Computed values

* interstitial O in amorphous Ga2O3, at a site where it rests at charge 0 as a peroxide ion, with O bonded to Ga at 2.07 Å, Ga at 2.08 Å, and O bonded to Ga at 1.92 Å, Ga at 1.96 Å: HSE06 (remark: a learned potential made the glass; not checked against measurements, and a related check on crystals missed; the RPA puts such levels lower in energy; one site in one model) charge-state transition level (2-/0) under the CBM 1.48 eV